With PBE, we obtain for a PdAgCuIn(11-20) slab (P3m1, No. 156) (9.1 Å film) an E_surf of 0.64 J m⁻². With r2SCAN, we obtain for the (10-10) surface of GaSe (P63/mmc) (16.3 Å film) (remark: doubtful: it includes the strain energy of another functional's geometry) an E_surf of 0.37 J m⁻². Calculations on a Sn2Pb3Si3(11-20) slab (P3m1, No. 156) (6.6 Å film) with PBE yield an E_surf of 0.12 J m⁻². Calculations on the (0001) facet of akimotoite (MgSiO3) (R-3, No. 148) (9.1 Å film) with RPBE+D3 (remark: doubtful: it includes the strain energy of another functional's geometry) yield an E_surf of 1.49 J m⁻². With WC, we obtain for an ordered Sb2Se0.5Te2.5(010) slab (C2/m, No. 12) (8.5 Å film) (remark: doubtful: it includes the strain energy of another functional's geometry) an E_surf of 0.39 J m⁻². With WC, we obtain for a CaBe2As2(11-20) slab (P-3m1, No. 164) (3.9 Å film) (remark: doubtful: it includes the strain energy of another functional's geometry) an E_surf of 0.79 J m⁻². With SevenNet-l3i5 (machine-learned potential), we obtain for the (110) surface of AlTaO4 (I41md) (6.9 Å film) an E_surf of 1.04 J m⁻². With EAM (force field), we obtain for an ordered W0.5Mo0.5(100) slab (Cmmm, No. 65) (9.5 Å film) an E_surf of 2.77 J m⁻². With PBEsol, we obtain for a wurtzite BP(11-20) slab (11.2 Å film) (remark: doubtful: it includes the strain energy of another functional's geometry) an E_surf of 1.82 J m⁻². With PBE, we obtain for a tetragonal HfO2(100) slab (8.8 Å film) (remark: doubtful: it includes the strain energy of another functional's geometry) an E_surf of 1.37 J m⁻². Calculations on a zinc-blende ZnSe(110) slab (6.1 Å film) with AM05 (remark: doubtful: it includes the strain energy of another functional's geometry) yield an E_surf of 0.43 J m⁻². In experiments on it, the surface energy is 0.6 J/m² ((110) face, fracture energy, fracture experiments). Calculations on a HfTa(11-20) slab (R-3m, No. 166) (6.1 Å film) with PET-MAD-S 1.6 (machine-learned potential) yield an E_surf of 2.18 J m⁻².